DFT results

PET-OMAD-S (machine-learned potential) gives AlB2-type hafnium diboride a lowest optical phonon at the zone centre (negative if imaginary) of 416.0 cm⁻¹.

PBEsol gives Sn5GeC4 (Imm2) a formation energy of 0.77 eV per atom.

r2SCAN predicts that Mo₃TiC₂Ge₂ (P3m1) (in the unit cell of Nb₃TiC₂Ge₂) (remark: doubtful) has a density of states within about 0.2 eV of the Fermi level of 0.433 states/eV per atom.

PBEsol gives CsRb₂Au₃Sb₂ (R3̄m) a calculated band gap of 0.97 eV.